Simulation summary

HSE06 gives Co1 Ir2 Pt1 in R3m, #160 a magnetic moment of 0.63 μ_B/atom. r2SCAN predicts that Co1 Ir2 in C2/m, #12 has a magnetic moment of 0.82 μ_B/atom.